We ran SCAN on a neutral Te-on-Se antisite (site 1 of 2) in a sheet of Ga6 S1 Se3 Te2 (supercell size: 36 atoms) (remark: doubtful) and found that its EA is 3.65 eV. We ran PBEsol on the vacancy-ordered double perovskite Rb$_{2}$TiCl$_{6}$(111) surface (11.4 Å thick film) and found that its EA is 4.45 eV. When a free-standing 2D crystal of ordered In$_{0.5}$Ga$_{0.5}$Se (space group P$\bar{3}$m1) (2L) is calculated with r²SCAN+D3(BJ), the EA is 4.18 eV. When the B2 N1 P1(11$\bar{2}$0) surface (space group R3m) (7.2 Å thick film) is calculated with HSE06, the EA is 4.41 eV.